Computed values

We ran r2SCAN+rVV10 on In₁₇TcSe₂₇ (P1) (remark: the magnetic order is undecided) and found that its net spin moment is 0.0 Bohr magnetons per atom.

When HgGa₄As₄S (R3m) is calculated with the study of doping limits (r2SCAN, against HSE06's band edges), the n-type doping limit below the CBM is -0.08 eV and the VBM-referenced Fermi energy at the hole-doping limit is 0.63 eV.

We ran HSEsol on CuZn2GaTe4 (I-42m) and found that its V/N is 27 Å³ per atom.

We ran the study of adsorption in HSE06 (starting from r2SCAN's structures) on the (101̄1) RbMo₆Se₇ surface (R3̄) (remark: at this coverage) and found that its adsorption energy E_ads of H at the HSE06 level is 0.00 eV, its adsorption energy E_ads of OH calculated with the HSE06 hybrid functional is 0.389 eV and its HSE06 adsorption energy difference E_ads(H) − E_ads(OH) is -0.39 eV.

When PrGaO₃ (Pnma) is calculated with HSE06 hybrid DFT (remark: 4f levels left out), the computed minimum direct band gap is 5.60 eV and the computed Eg (with SOC) is 5.52 eV.

We ran r2SCAN meta-GGA on the (210) Pb₁₅CdTe₁₆ surface (Im3̄m) and found that its specific surface energy is 0.3 J m⁻².

We ran r2SCAN meta-GGA on Ra2AuScO4 (P4/mmm) and found that its net spin moment is 0.0 Bohr magnetons per atom.

We ran G0W0@r2SCAN (with r2SCAN's spin-orbit coupling added) on YSc₃O₆ (P2₁/m) and found that its computed spin-orbit-corrected G0W0 minimum direct gap is 4.90 eV and its computed difference between the direct and fundamental band gaps (G0W0+SOC) is 0.00 eV.

When Na₅AuO₃ (C2/m) is calculated with the study of doping limits (r2SCAN, against HSE06's band edges), the n-type doping limit below the CBM is 1.33 eV and the VBM-referenced Fermi energy at the hole-doping limit is 0.20 eV.

We ran HSE06 hybrid DFT on RbHg(NO3)Cl2 (P63/mmc) and found that its computed minimum direct band gap is 5.12 eV.

We ran r2SCAN+rVV10 on PdZn15Sn16Sb16P16 (P1) and found that its calculated density is 5.36 g/cm³, its energy relative to the most stable decomposition products is 49 meV atom⁻¹, its cohesive energy per atom is 3.05 eV/atom and its electronic density of states at the Fermi level N(EF) is 0.00 per eV per atom.

We ran r2SCAN+rVV10, without spin-orbit coupling, averaged at 300 K, over all directions on MgZn₂As₂ (P3̄m1) and found that its direction-averaged hole mass is 0.76 m₀.